First-principles data

When Bi2Te3 (space group Fdd2) is calculated with PBEsol, the maximum first-shell bond length around bismuth is 3.309 angstrom.